{"compound": "trigonal HfZrNbSe₆", "space_group": "P3m1", "method": "LAK", "DOS within ~0.2 eV of EF [states/eV per atom]": 0.850}
{"compound": "orthorhombic Li₂CdSiS₂Se₂", "space_group": "Fmm2", "method": "OFR2", "remark": "doubtful", "harmonic mean of the directional hole effective masses [m_e]": 1.042}